Computed values

* AlRh in Pm3̄m, no. 221, antimony diffusing by the vacancy mechanism, initial configuration Sb on Rh site plus V(Rh), ground-state pair has Sb shifted to the Al site: PBEsol on r²SCAN geometries (remark: the same calculation in r2SCAN missed its lab check; may not be converged with the cell's size; an upper bound) Ea for diffusion at constant cv 3.07 eV